Q: What does r2SCAN on r2SCAN+rVV10 geometries give for a surface O atom (bonded to H and 2 Al, and to Ga of the adsorbate; donating 2 H bonds to O; level with the adsorbate-free surface's top heavy atom) beside intact adsorbed GaMe on hydroxylated alpha-phase Al2O3 (0001) with 15.3 × 10¹⁴ bridging OH groups per cm² (coverage 0.73 per nm²)?
A: The Bader charge of O (ground state) is -1.49 e and the Bader charge of O (with the core hole, counting its charge) is -1.10 e.

Task: estimate the PBE0-D3(BJ)//ωB97X-D3(BJ) result for the electron-induced loss of a singly charged bromine cation from gas-phase GeF2Br2 leaving neutral GeF2Br and 2 free electrons (remark: not checked against measurements).
Answer: thermochemical threshold energy at 0 K 14.98 eV

Task: estimate the r²SCAN result for InGaZnO4 (R3m) doped with aluminum to 7.7×10²⁰ atoms/cm³ (6.25% of the zinc sites) (crystal with Ga and Zn in separate layers, periodic array of neutral dopants, at the undoped r2SCAN lattice, no spin-orbit coupling) (remark: the same calculation in HSE06 missed its lab check).
Answer: Fermi level above the valence band edge 2.773 eV, rise of the absorption edge 1.032 eV, optical effective mass of the electrons 0.392 m_e and unscreened plasma energy 1.64 eV

Task: estimate the r2SCAN ΔSCF on r2SCAN+rVV10 geometries result for an O atom (in Cl3H2HfO2Y; bonded to 2 H and Y) of the adsorbed product of the step Y-O-H* + HfCl4 → Y-O-HfCl3* + HCl (earlier: YCp3 binds at O-H and loses Cp as CpH, then H2O replaces the grafted group's Cp with OH, releasing CpH (twice)) on α-cristobalite SiO2(101) with 4.9 single silanols per nm² (coverage 0.61 per nm²) (remark: its lab check passed, but had no case like this; one OH had gained or lost an atom beforehand, which the equation doesn't show; the product may have lower forms).
Answer: core-level O 1s binding energy (from the vacuum level of the adsorbate-free surface, calibrated to one measured line) 539.86 eV, core-level O 1s binding-energy shift (relative to the substrate's own line) 1.89 eV, initial-state part of the O 1s shift (relative to the substrate's own line) 0.87 eV and final-state (screening) part of the O 1s shift (relative to the substrate's own line) 1.02 eV

Q: What does r²SCAN give for an O atom (bonded to 1 In and 2 Ga at 1.83 to 2.14 Å) in InGaZnO4 (amorphous, quench rate = 3 K/ps) (defect-free, quenched sample 4) (remark: such values missed their lab check; a learned potential made the glass)?
A: The quadrupole coupling C_Q of ¹⁷O is 6.19 MHz and the field-gradient asymmetry η is 0.14.

Q: What does transition-state theory on rev-vdW-DF2//r2SCAN+rVV10 give for the reaction SiH2I2 → SiHI2* + H* at a full inhibitor layer of butanethiol (bound by BuSH → C4H9S* + ½ H2; 6.1 per nm²) on Cu(111) (clean surface) (1.48 nm² cell, gas at 10 Pa) (remark: not checked against measurements; a higher saddle may lie on the way; an unconfirmed saddle; other bonds change too; the inhibitors move aside, over an unknown barrier; with estimated vibrations)?
A: The Arrhenius activation energy of the reaction from the adsorbed state (400 °C) is 2.44 eV, the log10 of the rate constant of the reaction from the adsorbed state in s⁻¹ (400 °C) is -4.1, the log10 of the reverse rate constant in s⁻¹ (400 °C) is 10.4 and the log10 of the reaction probability per collision (400 °C) is -19.9.

Q: What does DD-r2SCAN give for Be on Si's site in diamond cubic Si (Fd-3m) (in its lowest form at each charge) (remark: the spin is unsure)?
A: The transition level above valence band (0/-1) is 0.13 eV, the pressure coefficient of the transition level's height above the valence band (0/-1) is -4 meV/GPa and the pressure coefficient of the transition level's depth below the conduction band (0/-1) is -13 meV/GPa.
When Si (Fd-3m) is measured, the defect level above the valence band is 0.42 eV (for Be, acceptor).

Task: estimate the HSE06 on r2SCAN geometries result for the recoil ejection of Cl from the surface of Si0.5Ge0.5(100)-(2×1), with one H on each dimer atom, then modified (added HCl: 4.9 per nm²) (kick along the outward normal to the Cl atom, which has 1 Cl-Si bond to the surface and is outermost, 1.22 nm² cell at 0 K) (remark: not checked against measurements).
Answer: frozen-atom removal energy (to take neutral Cl far away with every atom frozen) 4.44 eV

Q: What does r²SCAN give for an O atom (bonded to 1 In and 2 Ga; 3.32 Å from the defect) (the higher in shift of 2 such) at an O vacancy (charge +2; the missing O was bonded to 2 In and 1 Ga; nearest metals In at 2.1 Å, In at 2.7 Å, Ga at 3.0 Å, Ga at 3.1 Å and Ga at 3.2 Å) in amorphous In-Ga mixed oxide with a molar In-to-Ga ratio of 1:1 (remark: not checked against measurements; a learned potential made the glass; includes a lasting rearrangement of the glass; without the cell's charged background, about 0.2 eV higher per unit of positive charge; with the core hole its sign may differ)?
A: The initial-state O 1s binding-energy shift (relative to its element's mean in the defect-free film) is 0.32 eV and the initial-state O 1s binding-energy shift (relative to the same atom without the defect) is 0.26 eV.

Q: What does HSE give for substitutional N on the O site in amorphous Ga-Zn-O (Ga:Zn = 2:1) (at an O site originally bonded to Ga at 1.94 Å, Zn at 1.97 Å, Zn at 1.98 Å, Ga at 2.13 Å) (remark: a learned potential made the glass; not checked against measurements, and a related check on crystals missed; a single hole may be bound too weakly; one site in one model)?
A: The transition level below conduction band (+1/0) is 1.75 eV, the transition level below conduction band (0/-1) is 2.08 eV, the transition level above valence band (+1/0) is 1.34 eV and the transition level above valence band (0/-1) is 1.01 eV.

Task: estimate the PBE0-D3(BJ)//ωB97X-D3(BJ) result for the electron-induced loss of a singly charged hydrogen cation from gas-phase N2H2 leaving neutral N2H and 2 free electrons (parent molecule: diazene).
Answer: thermochemical threshold energy at 0 K 16.14 eV

Q: What does CCSD(T)//PBE0-D3(BJ) give for the gas-phase reaction TaCl4(OSiH3) → TaCl3(OSiH3) + Cl?
A: The bond dissociation enthalpy at 298 K is 371.5 kJ/mol.